Hf$_2$PdNiSi$_2$ in R3m was studied in r2SCAN-L, where its direction-averaged hole mass m$_h$ (harmonic mean) equals 0.622 mₑ.
In$_6$AlGaPtO$_8$ in F-43m was studied in mBJ, where its direction-averaged hole mass m$_h$ (harmonic mean) equals 1.797 mₑ.
Rb$_2$SnBr$_2$Cl$_4$ in I4/mmm was studied in r2SCAN+D3(BJ)-ATM (remark: doubtful), where its direction-averaged hole mass m$_h$ (harmonic mean) equals 1.255 mₑ.
Within TASK, a sheet of ZrSe2 in P63mc (4 layers) is found to have a direction-averaged hole mass m$_h$ (harmonic mean) of 0.228 mₑ.
MgPb$_4$S$_4$Se in Imm2 was studied in revTPSS, where its direction-averaged hole mass m$_h$ (harmonic mean) equals 0.247 mₑ.
Within LDA, SnSi$_3$As$_4$S$_4$ in P1 is found to have a direction-averaged hole mass m$_h$ (harmonic mean) of 1.829 mₑ.
Within GGA-PBEsol, Ba$_3$HfTiMnO$_9$ in P3m1 is found to have a direction-averaged hole mass m$_h$ (harmonic mean) of 2.413 mₑ, a largest single-site spin moment (m$_{max}$) of 2.633 Bohr magnetons, an E$_{MCA}$ (positive: easy axis, negative: easy plane) of 0.000 meV atom⁻¹, a K$_u$ of -0.002 MJ/m³, an orbital magnetic moment μ$_L$ of the most magnetic species of -0.025 Bohr magnetons and an E$_{mix}$ (ref. Ba$_3$Hf$_2$MnO$_9$ and Ba$_3$Ti$_2$MnO$_9$, both P-3m1) of 0.987 meV atom⁻¹.
An ultrathin sheet of ScSiSe$_3$ in R-3 (2 layers thick) was studied in rVV10, where its direction-averaged hole mass m$_h$ (harmonic mean) equals 0.308 mₑ.
Fr$_3$KBr$_2$Cl$_2$ in Cmmm was studied in r²SCAN (remark: doubtful), where its direction-averaged hole mass m$_h$ (harmonic mean) equals 1.330 mₑ.
Ba2SrCaTe4 in P2/m was studied in GGA-PBEsol, where its direction-averaged hole mass m$_h$ (harmonic mean) equals 0.332 mₑ, its polycrystalline shear modulus in the Voigt-Reuss-Hill approximation equals 19.92 GPa, its Hill Young's modulus E$_H$ equals 50.16 GPa, its Poisson's ratio (Voigt–Reuss–Hill average) equals 0.259, its aggregate compressional wave velocity V$_P$ equals 3.495 km s⁻¹ and its shear sound speed (polycrystalline) equals 1.992 km s⁻¹.
Within GGA-PBEsol, BaSr$_3$In$_2$Ga$_2$O$_{10}$ in P1 (remark: doubtful) is found to have a direction-averaged hole mass m$_h$ (harmonic mean) of 0.715 mₑ.
Al5GaN5P in R3 was studied in r²SCAN, where its direction-averaged hole mass m$_h$ (harmonic mean) equals 0.950 mₑ, its median optical transition energy equals 7.596 eV and its E$_{mix}$ (ref. Al$_6$N$_5$P and Ga$_6$N$_5$P, both R3) equals -9.218 meV atom⁻¹.
TlNO$_2$ (thallium nitrite) in P3$_1$21 was studied in HSE (remark: doubtful), where its direction-averaged hole mass m$_h$ (harmonic mean) equals 1.321 mₑ.
BSe in P-3m1 was studied in r2SCAN+D3(BJ), where its direction-averaged hole mass m$_h$ (harmonic mean) equals 0.577 mₑ.
Mg$_2$Sn$_2$GeO$_8$ in C2/m was studied in r2SCAN+rVV10, where its direction-averaged hole mass m$_h$ (harmonic mean) equals 2.791 mₑ.
Within r²SCAN, Pb$_2$CdSn$_2$S$_5$ in R-3m is found to have a direction-averaged hole mass m$_h$ (harmonic mean) of 0.222 mₑ.
An ultrathin sheet of CdI2-type silicon disulfide (3 layers thick) was studied in HSE06+D3 (remark: doubtful: two programs disagree under rVV10), where its direction-averaged hole mass m$_h$ (harmonic mean) equals 0.316 mₑ.
MgCd$_3$Hg$_4$Se$_8$ in C2 was studied in GGA-PBEsol, where its direction-averaged hole mass m$_h$ (harmonic mean) equals 0.667 mₑ and its E$_{mix}$ (ref. MgHgSe$_2$ and CdHgSe$_2$, both C2/c) equals 1.746 meV atom⁻¹.
Within SCAN, RaCa$_2$Sb$_2$ in P-3m1 is found to have a direction-averaged hole mass m$_h$ (harmonic mean) of 0.545 mₑ.
Ca$_3$MgGe$_8$O$_{20}$ in Pm was studied in r²SCAN (remark: doubtful), where its direction-averaged hole mass m$_h$ (harmonic mean) equals 2.620 mₑ.
BeAg2SnS4 in I-4, #82 was studied in BEEF-vdW (remark: doubtful), where its direction-averaged hole mass m$_h$ (harmonic mean) equals 0.599 mₑ.
Within rev-vdW-DF2, Ac$_2$SiI$_2$ in C2/m (remark: doubtful) is found to have a direction-averaged hole mass m$_h$ (harmonic mean) of 0.390 mₑ.
Within r²SCAN, In$_2$Al$_2$PAs$_3$ in Cmm2 is found to have a direction-averaged hole mass m$_h$ (harmonic mean) of 0.204 mₑ, a polycrystalline shear modulus in the Voigt-Reuss-Hill approximation of 37.55 GPa, a Hill Young's modulus E$_H$ of 95.54 GPa, a Poisson's ratio (Voigt–Reuss–Hill average) of 0.272, a Vickers hardness H$_V$ from an empirical formula of 5.670 GPa and an aggregate compressional wave velocity V$_P$ of 5.155 km s⁻¹.
Within r2SCAN+D3(BJ)-ATM, Rb$_2$CdF$_2$Cl$_2$ in I4/mmm is found to have a direction-averaged hole mass m$_h$ (harmonic mean) of 4.101 mₑ.
Within revTPSS, In$_3$Ga$_3$S$_2$Te$_4$ in Cm is found to have a direction-averaged hole mass m$_h$ (harmonic mean) of 0.742 mₑ.
Within r2SCAN+D3(BJ), an ultrathin sheet of Bi$_2$O$_2$BrI in P4mm (2 layers thick) is found to have a direction-averaged hole mass m$_h$ (harmonic mean) of 0.476 mₑ.
Zn$_2$SiF$_8$ in C2/m was studied in r²SCAN (remark: doubtful), where its direction-averaged hole mass m$_h$ (harmonic mean) equals 2.541 mₑ.
BiSb$_3$S$_2$Se$_2$Te$_2$ in Pm was studied in r2SCAN+D3(BJ), where its direction-averaged hole mass m$_h$ (harmonic mean) equals 0.192 mₑ.
Cd$_3$ZnSe$_3$Te in Cm was studied in r²SCAN, where its direction-averaged hole mass m$_h$ (harmonic mean) equals 0.276 mₑ.
Within r²SCAN, Cs$_3$RbRhO$_4$ in Cm (remark: doubtful) is found to have a direction-averaged hole mass m$_h$ (harmonic mean) of 2.941 mₑ.
RbNaCuP in P21/m was studied in GGA-PBEsol (remark: doubtful), where its direction-averaged hole mass m$_h$ (harmonic mean) equals 1.520 mₑ.
Within TASK, an ultrathin sheet of BiSBr (bismuth sulfobromide) in P2$_1$/m (2 layers thick) is found to have a direction-averaged hole mass m$_h$ (harmonic mean) of 1.399 mₑ.